Calculated properties

vdW-DF2 gives AlMe2(OiPr) adsorbed on W(110), with half a layer of O in threefold hollows (2×1) (coverage 0.88 per nm², intact) (remark: at best metastable, as a reacted form is lower in r2SCAN+rVV10) a length of the shortest adsorbate-to-surface O-W bond of 2.17 Å.